Crystal & Symmetry & System & Theory & Result \\
\hline
Sc3Se2S2 & C2/m & +3% biaxial strain in the (001) plane, other dimensions held & HSE06 & N(E) within ~0.2 eV of E$_F$ 0.247 states/eV per atom; strain energy per atom 18.72 meV/atom; mean in-plane stress σ$_∥$ (positive = tensile) 4.389 GPa \\
hexagonal Zn$_3$Rh$_2$La & #191 & +2% uniaxial deformation along [1$\bar{1}$00] & vdW-DF3-opt1 & N(E) within ~0.2 eV of E$_F$ 0.483 states/eV per atom \\